Calculations on the reaction CH3CCH* → CH3CC* + H* on Al/Ru-terminated RuAl(110) with rev-vdW-DF2 yield a C-H distance in the transition state (breaking bond) of 1.48 Å, a magnitude of the transition state's imaginary frequency (rigid slab) of 798 cm-1, a net Bader charge on the adsorbate in the transition state of -0.57 e and a zero-point correction to the forward barrier of -0.17 eV.

Calculations on a foreign Pd atom on the (111) crystal face of copper (Fm3̄m) (close-packed B step (triangular riser) of the non-reconstructed (332) vicinal face, 11.7 Å terrace width, Pd line density 1 per 7.6 Å of step, reference state: Pd dopant in a topmost-layer Cu site midway across the terrace) with RPBE on rescaled PBEsol geometries (remark: not checked against measurements) yield a site energy (in place of a step-edge Cu atom) of 0.04 eV, a site energy (in place of a top-layer Cu atom at the step's foot) of 0.02 eV, a site energy (attached to the step as an adatom, with the extra Cu atom at the bulk's energy) of 0.43 eV and a site energy (as an adatom on the terrace, with the extra Cu atom at the bulk's energy) of 1.08 eV.

Calculations on the reaction TiCpCl3* → Ti(cyclo[CCHCHCHCH])Cl3* + H* on Si-terminated C54-TiSi2(111) precovered with 3.7 N(CH3)2 per nm² (1.36 nm² cell) with harmonic transition-state theory on r²SCAN+rVV10//rev-vdW-DF2 (remark: the same calculation in rev-vdW-DF2 missed its lab check on clean surfaces' barriers; the layer rearranges into a higher form than its reference, and a lower one may exist; may be too fast, as any rise to the separated fragments isn't counted) yield a log10 of the forward rate constant in s⁻¹ (200 °C) of -9.4, a log10 of the forward rate constant in s⁻¹ (300 °C) of -5.7, a log10 of the forward rate constant in s⁻¹ (400 °C) of -3.1 and a log10 of the reaction probability per collision from the gas (300 °C, if the layer doesn't block it) of -16.6.

With PBE0-D3(BJ)/SMD//B3LYP-D4, we obtain for Si–N bond cleavage in the silicon nitride cluster model Si(OH)₃-NHSi(OH)₃ by HF with HCl in aqueous solution (1 M pre-complexed etchant, +3 explicit H2O, associative route) (remark: this method missed its lab check) a Gibbs energy of the reactant complex relative to the separated reactants (25 °C) of 4.5 kJ/mol, a Gibbs energy of the first transition state relative to the separated reactants (Si-F forms and H transfer, 25 °C) of 16.6 kJ/mol, a Gibbs energy of the intermediate relative to the separated reactants (adduct, 25 °C) of -29.0 kJ/mol, a Gibbs energy of the second transition state relative to the separated reactants (Si-N breaks, 25 °C) of -15.6 kJ/mol and a Gibbs energy of the product complex relative to the separated reactants (25 °C) of -78.3 kJ/mol.

With rev-vdW-DF2, we obtain for the band of the Hf-O stretch of O bonded to Hf and Si (mixed with the Hf-O stretch of OH bonded to Hf; one mode per cell) at the reacting site after the step Hf-O-H* + SiH(NMe2)3 → Hf-O-SiH(NMe2)2* + HNMe2 (earlier: HfCl4 binds at O-H and loses Cl as HCl, then H2O replaces the grafted group's Cl with OH, releasing HCl (three times)) on SiO₂(101) (α-cristobalite, 4.9 single silanols/nm²) (1.6 nm² per periodic cell) (remark: such values missed their lab check in r2SCAN+rVV10; the product may have lower forms; less sure, as it couples to atoms that were held) a harmonic wavenumber of 543 cm-1.

With RPBE//rev-vdW-DF2, we obtain for the reaction Ni(Me-amd)2* → Ni(CH3NC(CH3)NCH2)(Me-amd)* + H* on Ni/Si-terminated NiSi(111) precovered with 2.6 Si per nm² (1.54 nm² cell, Me-amd: N,N'-dimethylacetamidinate) (remark: the saddle has no imaginary mode on a rigid slab; DFT didn't follow the whole path) an energy of the transition state relative to the gas-phase reactant of 0.92 eV.

Calculations on the point defect Cr_{Si} in zincblende silicon carbide (3C polytype, charge +1, spin 1/2, about D2d symmetry, nucleus: Si with 4 C at 1.88 to 1.89 Å, 4.36 Å from the atom with the most spin, mean of 4 alike) with r²SCAN on HSE06 geometries yield a net spin on the atom (in its Voronoi cell) of 0.000 electrons.

With harmonic transition-state theory on r²SCAN+rVV10//rev-vdW-DF2, we obtain for the elementary step CH₃CH(CH₃)OH* → CH₃C(CH₃)OH* + H* on Cl-covered Ir(111) with 7.8 preadsorbed Cl atoms per nm² (slab cell with a surface area of 1.03 nm²) (remark: the same calculation in rev-vdW-DF2 missed its lab check on clean surfaces' barriers; the layer rearranges into a higher form than its reference, and a lower one may exist; the barrier may be too high, as the path starts above the reactants' lowest state; the search may have missed a lower arrangement of the layer; the barrier may be too low, as DFT didn't follow the whole path; may be too fast, as any rise to the separated fragments isn't counted) a log10 of the forward rate constant in s⁻¹ (200 °C) of 6.2, a log10 of the forward rate constant in s⁻¹ (300 °C) of 7.4 and a log10 of the forward rate constant in s⁻¹ (400 °C) of 8.3.